- Ni3AgIn2 in I4mm: PBE theoretical band gap 0.0 eV